{"compound": "GaPdLaSi", "space_group": "Cmcm", "method": "HSE06 hybrid DFT", "V/N [Å³/atom]": 20.5}
{"compound": "ordered FeCl₀.₅I₂.₅", "space_group": "Amm2", "method": "DFT-LDA", "near-Fermi-level density of states (DOS, window half-width ≈ 0.2 eV) [states/eV per atom]": 0.964, "spin polarization ratio near the Fermi energy [%]": 29.46, "highest spin magnetic moment among all atomic sites [μ_B]": 3.280}
{"compound": "SnNiRhLaSb", "space_group": "P4/nmm", "method": "rMS-RPBEl", "near-Fermi-level density of states (DOS, window half-width ≈ 0.2 eV) [states/eV per atom]": 0.593}
{"compound": "TiSeS₄", "space_group": "P2/m", "system": "-2.4% biaxial strain in the (100) plane", "method": "HSE06+D3", "computed smallest valence-to-conduction band gap at the same k-point [eV]": 1.177, "optical transition energy (median) [eV]": 3.534, "strain energy per atom [meV atom⁻¹]": 14.45, "average in-plane stress (tensile positive) [GPa]": -4.596}
{"compound": "FrAgCu2S2", "space_group": "C2/c", "system": "P-1 order", "method": "r2SCAN meta-GGA", "heat of formation [eV per atom]": -0.59}
{"compound": "Ba10N4SeS3", "space_group": "P1", "method": "PET-OMAD-S (machine-learned potential)", "remark": "without LO-TO splitting", "maximum zone-center phonon frequency (no LO-TO splitting) [1/cm]": 372}
{"compound": "Pb5SnZnSe7", "space_group": "R3m", "system": "at 6 GPa", "method": "HSE06 hybrid DFT", "computed energy gap [eV]": 0.00}
{"compound": "AlAsS4", "space_group": "I-4", "method": "r2SCAN meta-GGA", "computed smallest valence-to-conduction band gap at the same k-point [eV]": 2.245}
{"compound": "Ba6ScPbO2", "space_group": "P4/mmm", "system": "P4/mmm order with 67% unlike pairs", "method": "r2SCAN meta-GGA", "near-Fermi-level density of states (DOS, window half-width ≈ 0.4 eV) [states/eV per atom]": 0.895, "energy relative to the ordered Fm3̄m structure [meV atom⁻¹]": -17.09}
{"compound": "NiV₄Ba₅O₁₅", "space_group": "Cmmm", "method": "PBE+U", "highest spin magnetic moment among all atomic sites [μ_B]": 1.800}
{"compound": "PbAgSeF", "space_group": "P4/nmm", "system": "+1% biaxial strain in the (001) plane", "method": "DFT (PBEsol)", "V/N [Å³/atom]": 19.6}
{"compound": "CoMn₃Hf₂", "space_group": "R3̄m", "method": "PET-OMat-S (machine-learned potential)", "heat of formation [eV per atom]": -0.32}
{"compound": "Sn₃NiRu₂", "space_group": "Cmmm", "method": "DFT-LDA", "near-Fermi-level density of states (DOS, window half-width ≈ 0.2 eV) [states/eV per atom]": 0.573}
{"compound": "CdPb₅Se₆", "space_group": "C2/m", "method": "DFT (PBEsol)", "computed smallest valence-to-conduction band gap at the same k-point [eV]": 0.616}
{"compound": "stannite-type ZnCu₂SiTe₄", "method": "SevenNet-l3i5 (machine-learned potential)", "V/N [Å³/atom]": 27.2}
{"compound": "Sc6TeSe", "space_group": "Amm2", "system": "+3% biaxial strain in the (001) plane, other dimensions held", "method": "r2SCAN meta-GGA", "strain energy per atom [meV atom⁻¹]": 21.44, "average in-plane stress (tensile positive) [GPa]": 4.649}